When the initial uptake of tetrakis(dimethylamido)zirconium after the inhibitor aniline (100 Pa; a layer with a one-molecule gap in each cell wherever it stays) on bare W(110) versus amorphous SiO2 with 4.1 OH per nm² (precursor at 10 Pa) is calculated with transition-state theory on r2SCAN+rVV10 (no better than guessing on published processes) (remark: this method missed its lab check on sticking probabilities; first steps on ideal surfaces, not a film's selectivity; one patch of a glass that a learned potential made; the slab has a lower form; this approach missed its lab check on selectivity; uptake on SiO2 may be too high; uptake on W(110) may be too high), the log10 of the relative uptake rate on W(110) versus SiO2 at 150 °C is 0.0, the log10 of the relative uptake rate on W(110) versus SiO2 at 250 °C is 0.0 and the log10 of the relative uptake rate on W(110) versus SiO2 at 350 °C is 0.0.